{"formula": "gas-phase reaction MoO₂(acac)2 + NH₃ ⟶ Mo(NH₂O)(acac)2(OH), an addition", "case": "acac: acetylacetonate", "xc": "PBE0-D3(BJ)//ωB97X-D3(BJ)", "remark": "not checked against measurements; DFT didn't confirm the whole path; part of the path wasn't followed, so the barrier may be higher", "H(TS) − ΣH(isolated starting reactants) at 298 K for step 1 of 2 on the singlet path [kJ/mol]": 235.8}